Calculated properties

[PBEsol] Cr6Cu2CN in Fm-3m (remark: doubtful: the cell and its end members may not have kept one structure): ΔE_mix vs. Pm-3m Cr3CuN and Pm-3m Cr3CuC = 1.810 meV atom⁻¹